Computed values

PBEsol+DMFT gives α-Ti (P63/mmc) a highest long-lived on-site d-electron moment in the paramagnetic (PM) phase of 0.140 Bohr magnetons, a largest unscreened (instantaneous) d-shell local moment of 1.680 Bohr magnetons and a quasi-particle mass in units of the bare band mass of 1.212.
PBEsol+DMFT gives Zr2ScFe3Pt6 (C2/m) a highest long-lived on-site d-electron moment in the paramagnetic (PM) phase of 2.274 Bohr magnetons and a largest unscreened (instantaneous) d-shell local moment of 2.563 Bohr magnetons.
PBEsol+DMFT gives rhombohedral BaTiP2 (R-3m, rhombohedral) (same cell size and shape as BaZrP2) a highest long-lived on-site d-electron moment in the paramagnetic (PM) phase of 0.061 Bohr magnetons, a largest unscreened (instantaneous) d-shell local moment of 1.461 Bohr magnetons and a quasi-particle mass in units of the bare band mass of 1.070.
PBEsol+DMFT predicts that WNi3 (I4/mmm) has a highest long-lived on-site d-electron moment in the paramagnetic (PM) phase of 0.049 Bohr magnetons, a largest unscreened (instantaneous) d-shell local moment of 1.051 Bohr magnetons and a quasi-particle mass in units of the bare band mass of 1.173.
PBEsol+DMFT predicts that orthorhombic La2NiGe3 (Pmm2, orthorhombic) has a highest long-lived on-site d-electron moment in the paramagnetic (PM) phase of 0.048 Bohr magnetons, a largest unscreened (instantaneous) d-shell local moment of 0.988 Bohr magnetons and a quasi-particle mass in units of the bare band mass of 1.080.
PBEsol+DMFT gives rhombohedral VN2S6 (R3, rhombohedral) (+2.25% biaxial strain parallel to (0001), zero out-of-plane strain) a highest long-lived on-site d-electron moment in the paramagnetic (PM) phase of 0.145 Bohr magnetons, a largest unscreened (instantaneous) d-shell local moment of 1.779 Bohr magnetons and a quasi-particle mass in units of the bare band mass of 1.061.
PBEsol+DMFT predicts that Ta3Pd (Pm-3n) has a highest long-lived on-site d-electron moment in the paramagnetic (PM) phase of 0.023 Bohr magnetons, a largest unscreened (instantaneous) d-shell local moment of 0.894 Bohr magnetons and a quasi-particle mass in units of the bare band mass of 1.008.
PBEsol+DMFT gives orthorhombic Mn2C (Pnnm, orthorhombic) a highest long-lived on-site d-electron moment in the paramagnetic (PM) phase of 2.087 Bohr magnetons and a largest unscreened (instantaneous) d-shell local moment of 2.738 Bohr magnetons.
PBEsol+DMFT gives Hf2TaV3N6 (R32) a highest long-lived on-site d-electron moment in the paramagnetic (PM) phase of 0.176 Bohr magnetons, a largest unscreened (instantaneous) d-shell local moment of 1.707 Bohr magnetons and a quasi-particle mass in units of the bare band mass of 1.159.
PBEsol+DMFT predicts that Co4Zn (I4/m) (at 8 GPa) has a highest long-lived on-site d-electron moment in the paramagnetic (PM) phase of 0.708 Bohr magnetons, a largest unscreened (instantaneous) d-shell local moment of 1.558 Bohr magnetons and a quasi-particle mass in units of the bare band mass of 2.202.
PBEsol+DMFT predicts that trigonal Tl2AgRhH6 (P-3m1, trigonal) has a highest long-lived on-site d-electron moment in the paramagnetic (PM) phase of 0.000 Bohr magnetons and a largest unscreened (instantaneous) d-shell local moment of 1.113 Bohr magnetons.
PBEsol+DMFT predicts that orthorhombic V2NiPt2Pd (Pmm2, orthorhombic) has a highest long-lived on-site d-electron moment in the paramagnetic (PM) phase of 0.410 Bohr magnetons, a largest unscreened (instantaneous) d-shell local moment of 1.977 Bohr magnetons and a quasi-particle mass in units of the bare band mass of 1.387.
PBEsol+DMFT gives WTiC (P-3m1) a highest long-lived on-site d-electron moment in the paramagnetic (PM) phase of 0.109 Bohr magnetons, a largest unscreened (instantaneous) d-shell local moment of 1.564 Bohr magnetons and a quasi-particle mass in units of the bare band mass of 1.086.
PBEsol+DMFT gives cubic Ti3Sn (Pm-3m, cubic) (+0.8% biaxial strain parallel to (001)) a highest long-lived on-site d-electron moment in the paramagnetic (PM) phase of 0.402 Bohr magnetons, a largest unscreened (instantaneous) d-shell local moment of 1.707 Bohr magnetons and a quasi-particle mass in units of the bare band mass of 1.359.
PBEsol+DMFT gives trigonal W2CrS4Se2 (P3m1, trigonal) a highest long-lived on-site d-electron moment in the paramagnetic (PM) phase of 0.088 Bohr magnetons and a largest unscreened (instantaneous) d-shell local moment of 2.016 Bohr magnetons.
PBEsol+DMFT gives tetragonal Ta2CoRu5 (I4/mmm, tetragonal) (under 6 GPa pressure) a highest long-lived on-site d-electron moment in the paramagnetic (PM) phase of 0.319 Bohr magnetons, a largest unscreened (instantaneous) d-shell local moment of 1.536 Bohr magnetons and a quasi-particle mass in units of the bare band mass of 1.271.
PBEsol+DMFT gives hexagonal Rh (P63/mmc, hexagonal) (+2% biaxial strain parallel to (0001), zero out-of-plane strain) a highest long-lived on-site d-electron moment in the paramagnetic (PM) phase of 0.169 Bohr magnetons, a largest unscreened (instantaneous) d-shell local moment of 1.339 Bohr magnetons and a quasi-particle mass in units of the bare band mass of 1.259.
PBEsol+DMFT predicts that NiIn (P63/mmc) has a highest long-lived on-site d-electron moment in the paramagnetic (PM) phase of 0.051 Bohr magnetons, a largest unscreened (instantaneous) d-shell local moment of 0.966 Bohr magnetons and a quasi-particle mass in units of the bare band mass of 1.248.
PBEsol+DMFT gives monoclinic FeC2N2S2 (C2/m, monoclinic) (+1.5% axial strain along [100] at fixed cross-section) (remark: not the ground state) a highest long-lived on-site d-electron moment in the paramagnetic (PM) phase of 3.769 Bohr magnetons and a largest unscreened (instantaneous) d-shell local moment of 3.810 Bohr magnetons.
PBEsol+DMFT gives HfRhCo4 (F-43m) (on the lattice of NbRhCo4) a highest long-lived on-site d-electron moment in the paramagnetic (PM) phase of 0.633 Bohr magnetons, a largest unscreened (instantaneous) d-shell local moment of 1.548 Bohr magnetons and a quasi-particle mass in units of the bare band mass of 1.894.
PBEsol+DMFT gives FeAs2O (Pmc21) a highest long-lived on-site d-electron moment in the paramagnetic (PM) phase of 3.762 Bohr magnetons and a largest unscreened (instantaneous) d-shell local moment of 3.804 Bohr magnetons.
PBEsol+DMFT gives tetragonal PdMn8 (I4/mmm, tetragonal) a highest long-lived on-site d-electron moment in the paramagnetic (PM) phase of 0.686 Bohr magnetons, a largest unscreened (instantaneous) d-shell local moment of 2.198 Bohr magnetons and a quasi-particle mass in units of the bare band mass of 1.771.
PBEsol+DMFT gives kotulskite (PdTe) (P63/mmc, hexagonal) (+1.2% uniaxial strain parallel to [1-100]) a highest long-lived on-site d-electron moment in the paramagnetic (PM) phase of 0.032 Bohr magnetons, a largest unscreened (instantaneous) d-shell local moment of 0.746 Bohr magnetons and a quasi-particle mass in units of the bare band mass of 1.030.
PBEsol+DMFT gives tetragonal ScMn2Si2 (I4/mmm, tetragonal) a highest long-lived on-site d-electron moment in the paramagnetic (PM) phase of 1.721 Bohr magnetons and a largest unscreened (instantaneous) d-shell local moment of 2.469 Bohr magnetons.